Computed values

1. BaMoWO6 (space group P-31c): DFT-PBEsol ΔHf -2.34 eV per atom
2. Cu2SiS4 (space group I-42m): MACE-MPA-0 (machine-learned potential) (remark: doubtful: it relaxed to a cell whose proportions differ from the given one's by over 8%) lowest q = 0 optical phonon frequency ν_opt (minus sign if imaginary) 93.68 cm-1
3. Ti4WC4N (space group R-3m): SevenNet-0 (machine-learned potential) bulk modulus B 293 GPa
4. Mg2Sn5S5Se2 (space group R3m), ε_biax = -2.4% in the (10-10) plane: OFR2 calculated electronic band gap 0.00 eV
5. Li2ZnSiSe2Te2 (space group C2): DFT-PBEsol average distance from the Li site to its 4 nearest neighbors 2.605 Å
6. C6H5BrN2 (space group P-1), at 4 GPa: rev-vdW-DF2 calculated Eg (direct) 1.812 eV
7. CoPd4In3 (space group P2/m), biaxially strained by +1.6% in the (001) plane, cell otherwise fixed: DFT-r2SCAN N(E) within ~0.4 eV of EF 0.389 states/eV per atom, maximum local spin moment 1.976 Bohr magnetons, strain energy Es 7.664 meV per atom, mean in-plane normal stress in the tension-positive convention 4.479 GPa
8. Sc2InS (space group R-3m), uniaxial strain ∥ [1-100]: +3%, transverse dimensions constant: DFT-PBEsol N(E) within ~0.2 eV of EF 0.502 states/eV per atom, average band velocity magnitude at EF 3.960 10⁵ m/s, strain energy Es 7.609 meV per atom, axial stress under uniaxial loading (tensile positive) 3.844 GPa
9. Ti8In (space group I4/mmm): DFT-PBEsol ΔHf -0.07 eV per atom
10. Y3ScGa4 (space group Im-3m): DFT-HSE06 N(E) within ~0.2 eV of EF 0.294 states/eV per atom
11. Ca5Mg (space group C2/m): DFT (LDA) N(E) within ~0.2 eV of EF 1.174 states/eV per atom
12. In4Ga2P5As (space group P3m1), +1.5% [1-100] uniaxial strain: GW (G₀W₀@HSE06) calculated Eg (direct) 1.044 eV
13. ordered Hg0.75Cd0.25S (space group P-43m): PET-OMat-S (machine-learned potential) ΔHf -0.25 eV per atom
14. CaLaIrZn (space group Amm2): PET-OMat-S (machine-learned potential) bulk modulus B 57 GPa
15. SnPt4S7Se3 (space group P3m1): r2SCAN+rVV10 unit cell dimension a 3.625 Å, lattice parameter c 26.74 Å, mass per unit volume 7.425 g/cc, mean nearest-neighbour (NN) spacing 2.458 Å
16. Sr4Co5Pd3Sn2Ge6 (space group Fmm2): DFT-r2SCAN N(E) within ~0.4 eV of EF 0.536 states/eV per atom, spin polarisation near the Fermi level -18.65 %, maximum local spin moment 1.708 Bohr magnetons
17. iodide of Millon's base (Hg2NI): DFT-PBEsol mh* (harmonic average over directions) 0.555 m_0, isotropic shear modulus μ (Hill approximation) 12.77 GPa, isotropic Young's modulus in the Voigt–Reuss–Hill (VRH) scheme 35.64 GPa, elastic constant C11 76.50 GPa, elastic constant C12 49.98 GPa
18. SrPdBi2O6 (space group R3): PBEsol+DMFT long-time d-shell moment in the paramagnet (maximum over sites) 0.044 Bohr magnetons, maximum short-time (τ = 0) d-shell moment 1.107 Bohr magnetons
19. Li4Sc2Al2Se3S5 (space group P1): DFT-PBEsol mh* (harmonic average over directions) 1.612 m_0
20. FeRh3Al2 (space group P4/mmm): rSCAN N(E) within ~0.2 eV of EF 0.351 states/eV per atom, spin polarisation near the Fermi level -41.44 %, maximum local spin moment 3.516 Bohr magnetons
21. Pb3Be3S2Se4 (space group Cm), +1.5% [010] uniaxial strain: DFT-HSE06 calculated Eg (direct) 1.965 eV, median photon energy of the optical transitions 5.216 eV
22. PbCd2ZnSe4 (space group Cm): DFT-r2SCAN ΔHf -0.66 eV per atom
23. PdAu (space group R-3m), biaxially strained by +3% in the (11-20) plane, cell otherwise fixed: PET-OMAD-S (machine-learned potential) strain energy Es 31.84 meV per atom, mean in-plane normal stress in the tension-positive convention 9.982 GPa
24. PtTaF6 (space group C2/m): r2SCAN+rVV10 atomic volume 14.4 Å^3/atom